DFT results

ordered Hg<sub>0.5</sub>Cd<sub>0.5</sub>S [#156], mobile holes (h⁺) by HSE06 + SOC → maximum power factor divided by relaxation time at 300 K with a Seebeck coefficient magnitude of at least 100 μV/K 7.7 ×10¹⁰ W/(m K² s)
silver aluminum sulfide [#156], mobile electrons by r²SCAN + SOC → maximum power factor divided by relaxation time at 300 K 21 ×10¹⁰ W/(m K² s), maximum power factor divided by relaxation time at 600 K 52 ×10¹⁰ W/(m K² s), maximum power factor divided by relaxation time at 900 K 83 ×10¹⁰ W/(m K² s)